Simulation summary

Compound & System & Functional & Remark & ΔE$_C$ on doping (host-core aligned) [eV] & CBM spectral weight [%] & Fraction of the conduction band edge state on iodine [%] \\
\hline
P63mc phase of ZnO incorporating 2.6×10²¹ I atoms per cm³ in place of 6.25% of its O atoms & periodic array of neutral dopants, at the undoped r2SCAN lattice, no spin-orbit coupling & HSE06 on r2SCAN geometries & not checked against measurements & -0.275 & 84 & 1.9 \\